crystal & space group & system & functional & remark & result & expt. \\
\hline
Mo$_{2}$Zn intermetallic & #164 & on the lattice of Mo2Al & HSE06 & - & density of states N(E) averaged over approximately E$_{F}$ ± 0.2 eV 0.239 states/eV per atom; ⟨v$_{F}$⟩ 6.753 10⁵ m/s & - \\
LiCa$_{2}$NTe & #123 & - & LAK & - & V/N 20.9 Å³ per atom & - \\
Mg2HgZn5Se8 & P3m1 & +1.5% uniaxial strain along [11-20] & HSE06 & - & average lateral strain -0.456 % & - \\
ordered Ti$_{3}$Mo$_{0.5}$W$_{1.5}$Al & #107 & - & BEEF-vdW & - & density of states N(E) averaged over approximately E$_{F}$ ± 0.4 eV 1.046 states/eV per atom; ΔH$_{mix}$ relative to Ti$_{3}$Mo$_{2}$Al (P4/mmm) and Ti$_{3}$W$_{2}$Al (P4/mmm) 0.187 meV per atom & - \\
copper lead arsenide (CuPb$_{2}$As$_{3}$) & #9 & - & optB86b-vdW & - & density of states N(E) averaged over approximately E$_{F}$ ± 0.4 eV 0.267 states/eV per atom & - \\
KSiH$_{3}$ & #11 & on the lattice of RbSiH3 & HSE06 & - & computed minimum direct band gap 3.117 eV & - \\
rubidium silver zirconium fluoride (RbAgZrF$_{6}$) & #149 & - & PBEsol & - & ΔH$_{f}$ -2.93 eV/atom & - \\
Rb2PdF6 & P-3m1 & - & vdW-DF2 & doubtful & conduction-band effective mass 3.96 m₀ & - \\
PtLi2Cu4 & I4/mmm & on the lattice of PtAu2Cu4 & PBEsol & - & density of states N(E) averaged over approximately E$_{F}$ ± 0.2 eV 0.323 states/eV per atom & - \\
Pb2LaTaO6 & R-3 & - & SevenNet-0 (machine-learned potential) & - & V/N 16.1 Å³ per atom & - \\
strontium thorium lithium selenide (Sr$_{2}$ThLi$_{2}$Se$_{5}$) & #12 & - & DD-RSH-CAM & - & computed minimum direct band gap 2.765 eV & - \\
BaSrMgSb2 & Cmc21 & - & r²SCAN & - & conduction-band effective mass 0.30 m₀ & - \\
ZnGa2SeSTe2 & #1 & -3% biaxial strain parallel to (100) & MS2 & - & computed minimum direct band gap 1.617 eV & - \\
MoCu4 & R-3m & - & EAM (force field) & without LO-TO splitting & highest Γ-point phonon frequency 245 cm⁻¹ & - \\
gallium sulfide (Ga$_{2}$S$_{3}$) & #167 & - & r2SCAN0 & - & computed E$_{gap}$ 2.53 eV & Ga2S3 (Cc): band gap 3.2 eV \\
TiCu$_{3}$ intermetallic & #59 & - & r2SCAN+D3(BJ)-ATM & - & density of states N(E) averaged over approximately E$_{F}$ ± 0.2 eV 0.610 states/eV per atom & - \\
2H-VSe$_{2}$ & - & - & BEEF-vdW & doubtful: the gap is so narrow that the bands may be crossed or inverted & computed E$_{gap}$ 0.10 eV & - \\
AgZn2AlO4 & I-42m & - & LDA & doubtful: the gap is so narrow that the bands may be inverted & hole effective mass (harmonic mean over directions) 2.322 m₀ & - \\
ZnAlAsS & R3m & - & PBEsol & - & bulk modulus K 73 GPa & - \\
Pd2AuCu3 & P4/mmm & - & PET-OMat-S (machine-learned potential) & - & elastic stiffness c11 149.9 GPa; elastic stiffness c12 151.1 GPa; elastic stiffness c13 138.2 GPa; elastic stiffness c33 179.8 GPa; elastic stiffness c44 82.89 GPa & - \\
YNi$_{2}$Al intermetallic & #123 & - & r²SCAN & - & ΔH$_{f}$ -0.39 eV/atom & - \\
Cs$_{3}$FI$_{2}$ & #164 & - & SevenNet-0 (machine-learned potential) & doubtful: it relaxed to a cell whose proportions differ from the given one's by over 8% & elastic stiffness c44 6.58 GPa; Poisson's ratio (Hill) 0.351 & - \\
Mg4SiGeO8 & F-43m & - & PET-MAD-S 1.6 (machine-learned potential) & - & bulk modulus K 172 GPa & - \\
RhCu intermetallic & #123 & - & HSE06 & - & net magnetic moment μ 0.62 Bohr magnetons per atom & - \\
RuAsP & #31 & +1% biaxial strain in the (001) plane & r²SCAN & - & computed minimum direct band gap 1.005 eV & - \\
Al$_{3}$Ni$_{2}$ intermetallic & #71 & -2% biaxial strain in the (100) plane & LDA & - & computed E$_{gap}$ 0.00 eV & - \\
PtRh$_{3}$ intermetallic & #25 & - & LDA & - & density of states N(E) averaged over approximately E$_{F}$ ± 0.2 eV 1.758 states/eV per atom; ⟨v$_{F}$⟩ 3.213 10⁵ m/s & - \\
Y2Ru4Ge2AsP & Amm2 & - & r²SCAN & - & ΔH$_{f}$ -0.89 eV/atom & - \\
ordered InP$_{0.6}$As$_{0.4}$ & #160 & - & r²SCAN & - & conduction-band effective mass 0.04 m₀ & - \\
C & Fd-3m & -0.5% uniaxial strain along [110] & HSE06+BSE & - & BSE refractive index at 589 nm 2.518 & unstrained C (diamond, Fd-3m): refractive index 2.42 (average index) \\
sodium radium phosphide (Na$_{4}$RaP$_{2}$) & #166 & -1% uniaxial strain along [1-100] & PBEsol & - & energy relative to the unstrained structure 0.479 meV per atom; stress along the uniaxial loading direction (positive for tension) -0.585 GPa & - \\
ScCu4Cd & F-43m & - & TM & - & ΔH$_{f}$ -0.22 eV/atom & - \\